- SnGePAs (Cm), neutral Ge vacancy, 36-atom cell: PBEsol average outward relaxation of the first-neighbor shell around the defect 0.067 angstrom, largest displacement magnitude among host-lattice atoms 0.174 angstrom
- ordered Sn<sub>0.5</sub>Ge<sub>0.5</sub>S<sub>0.5</sub>Se<sub>0.5</sub> (No. 6), isolated sheet, 4 ML: rVV10 mean distance to the closest neighbouring atom 2.586 angstrom, geometric thickness (center to center of the outermost atoms) 19.76 angstrom, average interlayer spacing 5.692 angstrom
- alpha-ZrSi(010) surface (No. 62), t<sub>film</sub> = 9.4 Å: PBEsol vacuum work function 3.6 eV
- YSc<sub>5</sub>N<sub>6</sub> (No. 12), neutral vacant nitrogen site (Va<sub>N</sub>) (next to 6 Sc), 36-atom supercell, elemental reference states: LDA ΔE<sub>f</sub> 3.8 eV
- gamma-InSe (No. 160), isolated sheet, 2 ML: PBE+D3(BJ) cleavage energy 0.3 J/m²
- ordered Si<sub>0.75</sub>Ge<sub>0.25</sub>O<sub>2</sub> (No. 71): PBE+D3 (remark: doubtful: it includes the strain energy of another functional's geometry) mixing energy relative to SiO<sub>2</sub> and GeO<sub>2</sub> in the P42/mnm structure 18.71 meV/atom
- zinc-blende TaC(110) surface, t<sub>film</sub> = 5.1 Å: rev-vdW-DF2 vacuum work function 4.3 eV [experiment: TaC (Fm-3m): work function 3.7 eV (approximate, in vacuum)]
- ScInN2 (P-1), neutral Sc vacancy (site 2 of 2), 24-atom cell: r2SCAN (remark: doubtful: the moment doesn't fit the electron count, so bands are partly filled on this k-mesh) M<sub>tot</sub> per cell 2.807 μ_B, max. atomic spin moment m<sub>s</sub> 0.281 μ_B
- L12 MnNi3 (Pm-3m), (111) surface, 4.0 Å film: PBEsol vacuum work function 4.9 eV
- SnSi3C4 (P-43m), P substituting for Sn, 1 in 4: PBEsol a 4.473 angstrom, mean dopant–neighbour distance over the 4 closest atoms 1.824 angstrom, volume change per atom -3.290 %
- FeCo<sub>2</sub>Ni<sub>2</sub>Pd<sub>3</sub> (No. 6): vdW-DF-cx (remark: doubtful: it includes the strain energy of another functional's geometry) mixing energy relative to FeCo<sub>2</sub>Ni<sub>5</sub> and FeCo<sub>2</sub>Pd<sub>5</sub> in the Pm structure 41.10 meV/atom
- Zr2SnGeO8 (P2/m): WC average electron effective mass 0.38 m_e
- CdMg4ZnO6 (P1): PBEsol orientationally averaged effective hole mass (harmonic average) 1.127 m_e, mixing energy relative to CdZn<sub>5</sub>O<sub>6</sub> and CdMg<sub>5</sub>O<sub>6</sub> in the R3 structure -2.786 meV/atom
- beta-MoGe<sub>2</sub> (No. 139), bismuth at the germanium position (Bi<sub>Ge</sub>), substituted fraction x = 1/18: MS2 (remark: doubtful: it includes the strain energy of another functional's geometry) energy of substitution 2.3 eV
- Zr2SiGe (Pmn21), (010) surface, 14.0 Å film: optB88-vdW average DOS within approximately ±0.2 eV of the Fermi level 0.502 states/eV per atom
- R8 Si(11-20) surface (No. 148), H-terminated 7.0 Å slab: HSE06 E<sub>vac</sub> − E<sub>CBM</sub> 3.3 eV